First-principles data

Compound & Space group & System & Functional & Result \\
\hline
VPt2S6 & C2/m & on the lattice of VPt2Se6 & DFT-LDA & density of states within about 0.2 eV of the Fermi energy 0.563 states/eV per atom; near-E_F spin polarization 75.32 %; largest single-site spin moment (m_max) 1.191 μB \\
NiSiAs & No. 216 & - & DFT-LDA & density of states within about 0.2 eV of the Fermi energy 0.575 states/eV per atom; ⟨v_F⟩ 5.881 10⁵ m/s \\